DFT results

Q: What does DFT (PBEsol) give for Fe3Ni5 (P4/mmm) (at 3 GPa)?
A: The magnetic moment is 1.31 μB/atom.

Q: What does r²SCAN+SOC give for FeTi2Ga2 (P4/mbm)?
A: The magnetic moment is 0.24 μB/atom.

Q: What does MS2 give for Rb2FeO4 (Cmcm) (ferromagnetic)?
A: The magnetic moment is 0.29 μB/atom.

Q: What does DFT (PBEsol) give for Na3MoO4 (I-42m)?
A: The magnetic moment is 0.12 μB/atom.

Q: What does MS-PBEl give for Fe2MnNi (Fm-3m) (lattice fixed to that of Fe2MnPt)?
A: The magnetic moment is 2.52 μB/atom.

Task: estimate the r2SCAN meta-GGA result for VMn2Sn (P4/mmm) (remark: doubtful).
Answer: magnetic moment 1.24 μB/atom

Q: What does r²SCAN+SOC give for NpSn3 (P4/mmm)?
A: The magnetic moment is 0.00 μB/atom.

Q: What does r2SCAN meta-GGA give for NiAg2Mn2O6 (R-3) (remark: not the ground state)?
A: The magnetic moment is 0.73 μB/atom.